Calculated properties

crystal & symmetry & case & theory & result \\
\hline
rubidium hydrogen sulfide (RbHS) & Cmcm & at 3 GPa, started as Ama2 & HSE06 hybrid DFT & theoretical band gap E$_g$ 4.45 eV \\
C2HgN2 & I-42d & at 1 GPa & r2SCAN+D3(BJ) & theoretical band gap E$_g$ 4.92 eV \\
BaIrCuZn & R3m & - & DFT (PBEsol) & second-order elastic constant C$_{13}$ 23.08 GPa; second-order elastic constant C$_{33}$ 104.8 GPa; second-order elastic constant C$_{44}$ 11.20 GPa; ν$_H$ 0.334; aggregate compressional wave velocity V$_P$ 3.482 km s⁻¹; transverse sound velocity v$_t$ of the polycrystalline aggregate 1.738 km s⁻¹ \\
MgCdZn$_2$O$_4$ & I$\bar{4}$m2 & +1% biaxial strain in the (001) plane & r2SCAN meta-GGA & cell length a 4.481 Å; c 8.590 Å; crystallographic density D$_x$ 6.381 g cm⁻³; avg. NN distance r$_{NN}$ 2.102 Å; minimum distance from Cd to its nearest neighbors 2.241 Å; first-shell Cd bond distance (max.) 2.291 Å \\
Li$_2$BiAsO$_6$ & C2 & - & DFT (PBEsol) & theoretical band gap E$_g$ 1.59 eV \\
A15 Mo$_3$Ir & - & -1% uniaxial strain along [111] & TPSS & density of states within about 0.2 eV of the Fermi energy 1.134 states/eV per atom \\
TiPtSSe$_3$ & P3m1 & - & DFT-LDA & density of states within about 0.2 eV of the Fermi energy 0.251 states/eV per atom \\
aluminium (Al) & - & +2.25% shear strain between [001] and [110] & HSE06 hybrid DFT & density of states within about 0.2 eV of the Fermi energy 0.345 states/eV per atom; mean magnitude of the group velocity on the Fermi surface 15.98 10⁵ m/s \\